formula, symmetry, system, functional, remark, result
PtPd3Al3Si, R3, "Ag substituting for Pt, 1 in 4", r²SCAN, -, substitution energy 2.44 eV
hexagonal ordered In0.5Ga0.5S, "P63mc, hexagonal", -, PBEsol+D3(BJ), -, direction-averaged hole mass m_h (harmonic mean) 0.321 m₀
monoclinic Cr1 La1 O1 Se2, "C2/m, monoclinic", "(010) facet, slab thickness = 7.7 Å", r²SCAN+rVV10, -, electron affinity (EA) 3.58 eV
hexagonal Co1 Hf3 In2 Zr3, "P-62m, hexagonal", -, mBEEF, -, formation enthalpy -0.26 eV/atom
hexagonal B1 Ge2 Mn6, "P-62m, hexagonal", "neutral V_Mn (13-fold site), 27-site supercell", GGA-PBEsol, doubtful, density of states N(E) averaged over approximately E_F ± 0.4 eV 0.863 states/eV per atom; electron spin polarization in an energy window around E_F 42.36 %; total magnetic moment per cell 14.23 Bohr magnetons; largest atomic spin magnetic moment 2.551 Bohr magnetons
SnSi5, Cmc21, "In substituting for Si (site 2 of 5), 1 in 30", LDA, doubtful: it includes the strain energy of another functional's geometry, substitution energy 0.75 eV
trigonal Pt1 S1 Se3 Ta1, "P3m1, trigonal", "neutral H_i, 24-site supercell, all Δμ = 0 relative to the elemental phases", AM05, doubtful: it includes the strain energy of another functional's geometry, energy of formation 0.22 eV
CdGa2O4, P-42m, "neutral O vacancy, 28-atom cell, from the pure elements", GGA-PBEsol, -, energy of formation 3.80 eV
YURh4B4C2, Cmmm, -, PET-OMat-S (machine-learned potential), -, bulk modulus K 206 GPa
Y5Si3, P63/mcm, -, OFR2, -, density of states N(E) averaged over approximately E_F ± 0.4 eV 0.614 states/eV per atom
orthorhombic Cu2 Ge1 S1 Te2, "Imm2, orthorhombic", -, GGA-PBEsol, -, atomic volume 23.2 A^3/atom
Ga3NP2, Imm2, "(010) surface, 21.9 Å film", LDA, -, electron affinity (EA) 5.15 eV